Computed values

Calculations on the Si(CH3)3 + HBr abstraction channel of the gas-phase Br + SiH(CH3)3 reaction with PW6B95-D3(BJ)//ωB97X-D3(BJ) yield a ΔHr(T = 298 K) of 27.3 kJ mol⁻¹.
Calculations on SiHCl2 adsorbed on Si-terminated CoSi2(111) precovered with 2.7 Me-amd per nm² (1.49 nm² cell, Me-amd: N,N'-dimethylacetamidinate) with r2SCAN+rVV10//rev-vdW-DF2 (remark: the same calculation in rev-vdW-DF2 missed its lab check on clean surfaces; the layer has a lower arrangement that the search missed) yield a formation energy relative to HCl(g), SiH4(g) and H2(g) of -2.65 eV.
Calculations on gaseous HfCl3(OEt) (name: trichloro(ethoxo)hafnium) with G0W0@ωB97X-D3(BJ)//ωB97X-D3(BJ) (remark: not checked against measurements) yield an ionisation energy of occupied level 7, counted from the highest, degenerate levels grouped of 13.6 eV, an ionisation energy of occupied level 8, counted from the highest, degenerate levels grouped of 14.1 eV, an ionisation energy of occupied level 9, counted from the highest, degenerate levels grouped of 14.3 eV, an ionisation energy of occupied level 10, counted from the highest, degenerate levels grouped of 15.3 eV, an ionisation energy of occupied level 11, counted from the highest, degenerate levels grouped of 16.8 eV and an ionisation energy of occupied level 12, counted from the highest, degenerate levels grouped of 17.0 eV.
Calculations on Bi substituting for Al at the Σ9 (221)[1-10] symmetric tilt grain boundary in fcc Al (one Bi atom per 0.48 nm² of boundary, pulled along its normal at 0 K with the lateral lattice held, 80-site bicrystal 5.6 Å across at its narrowest with boundaries 14 Å apart) with r2SCAN (remark: a rearranged structure's, as it gave way in part first, so it may depend much on the loading steps) yield a mean in-plane stress at the peak normal stress, tension positive of 4.6 GPa and a boundary shear stress at the highest normal stress of 0.5 GPa.